Computed values

| crystal | system | functional | remark | energy change on adsorption of the intact molecule (negative if bound) [eV] |
|---|---|---|---|---|
| amorphous WO3 with 4.1 OH per nm² (a model of tungsten's native oxide), carrying the product of O-H* + Mo(NMe2)4 → O-Mo(NMe2)3* + HNMe2 | H2 adsorbed, surface cell area 1.46 nm² | rev-vdW-DF2//r²SCAN+rVV10 | not checked against measurements; one patch of a glass that a learned potential made; the precursor's own reaction is doubtful | -0.07 |
| amorphous Ta2O5 with 4.7 OH per nm², carrying the product of O-H* + Mo(NMe2)4 → O-Mo(NMe2)3* + HNMe2 (with further changes of bonds) | H2 adsorbed, surface cell area 1.27 nm² | rev-vdW-DF2//r²SCAN+rVV10 | not checked against measurements; one patch of a glass that a learned potential made; the precursor's own reaction is doubtful; the slab has a lower form | -0.15 |
| clean Cu(111) surface | tricarbonyl(1,3-cyclohexadiene)ruthenium adsorbed on a full inhibitor layer of acetic acid (bound by AcOH → C2H3O2* + ½ H2; 6.7 per nm²), surface cell area 1.48 nm² | rev-vdW-DF2//r²SCAN+rVV10 | not checked against measurements | -0.33 |
| amorphous SiO2 with 4.1×10¹⁴ OH/cm² | tricarbonyl(trimethylenemethane)ruthenium adsorbed on a full inhibitor layer of (dimethylamino)dimethyl(octyl)silane (bound by SiMe2(nOct)(NMe2) + H* → SiC10H23* + C2H7N; 2.8 per nm²), surface cell area 1.45 nm² | rev-vdW-DF2//r²SCAN+rVV10 | not checked against measurements; one patch of a glass that a learned potential made; the slab has a lower form | -0.69 |